DFT results

## hexagonal CaAu₃Al₂ in P6/mmm, hexagonal
HSE06 results
maximum zone-centre vibrational frequency of the computational cell: 336.7 cm-1